Computed values

DFT-HSE06 predicts that intermetallic RhCu5(100) (space group No. 65) (t_film = 3.7 Å) has a work function of 4.6 eV.
vdW-DF3-opt1 gives the sodium beryllium phosphide NaBeP (space group No. 129) a formation energy of -0.5 eV/atom.